Simulation summary

ωB97M-V//ωB97X-D3(BJ) run on gaseous Ru(Me-amd)2(CO), name: carbonylbis(N,N'-dimethylacetamidinato)ruthenium finished: contribution of ruthenium 4d atomic orbitals to the molecular orbital holding the excess electron in the rearranged anion = 78 %, contribution of ruthenium 5s atomic orbitals to the molecular orbital holding the excess electron in the rearranged anion = 17 %, RMS radius of the excess-electron orbital in the rearranged anion = 1.4 Å
ωB97M-V//ωB97X-D3(BJ) run on gaseous RuCp(dmpd), name: (cyclopentadienyl)(2,4-dimethylpentadienyl)ruthenium (remark: the ion is at best metastable) finished: contribution of ruthenium 4d atomic orbitals to the molecular orbital holding the excess electron in the rearranged anion = 50 %, contribution of carbon 2p atomic orbitals to the molecular orbital holding the excess electron in the rearranged anion = 38 %, contribution of ruthenium 5s atomic orbitals to the molecular orbital holding the excess electron in the rearranged anion = 6 %, RMS radius of the excess-electron orbital in the rearranged anion = 2.0 Å